Simulation summary

Mo2NbS3Se3 (#156) was studied in rev-vdW-DF2, where its enthalpy of formation equals -0.90 eV atom⁻¹.

Co3In2Pd2 (#12) was studied in MACE-MPA-0 (machine-learned potential), where its enthalpy of formation equals 0.02 eV atom⁻¹.

Within r2SCAN, AlGaHf6 (#187) is found to have an enthalpy of formation of -0.24 eV atom⁻¹.

Within PBEsol, CdMg3O6Sn (#160) is found to have an enthalpy of formation of -1.87 eV atom⁻¹.

Within PBEsol, Cu2In3Ti3 (#189) is found to have an enthalpy of formation of -0.17 eV atom⁻¹.

UCo2Ni2In (Pm) was studied in r2SCAN, where its enthalpy of formation equals -0.06 eV atom⁻¹.

Within PET-MAD-S 1.6 (machine-learned potential), BeCd3SSe3 (#156) is found to have an enthalpy of formation of -0.71 eV atom⁻¹.

AgF6KNaRb (#216) was studied in PBEsol, where its enthalpy of formation equals -2.09 eV atom⁻¹.

Co5Hf4Y (#123) was studied in PET-OMat-S (machine-learned potential), where its enthalpy of formation equals -0.36 eV atom⁻¹.

Within OFR2, Hf3PdSb2Zr3 (#189) is found to have an enthalpy of formation of -0.64 eV atom⁻¹.

L10 FeNi (#123) was studied in RPA@PBEsol (remark: not the ground state; doubtful: it includes the strain energy of another functional's geometry), where its enthalpy of formation equals 0.04 eV atom⁻¹.

Within HSE06, Ag4Cu3 (#139) is found to have an enthalpy of formation of 0.06 eV atom⁻¹.

Within PBEsol, BiSnTl (#160) is found to have an enthalpy of formation of 0.04 eV atom⁻¹.

AlMg5Ni6 (#71) was studied in AM05 (remark: doubtful: it includes the strain energy of another functional's geometry), where its enthalpy of formation equals -0.20 eV atom⁻¹.

Within r2SCAN, Ge3SSe5 (#157) (remark: doubtful: it includes the strain energy of another functional's geometry) is found to have an enthalpy of formation of -0.18 eV atom⁻¹.

Within PBEsol, TiAlO3 (Pnma) is found to have an enthalpy of formation of -2.93 eV atom⁻¹.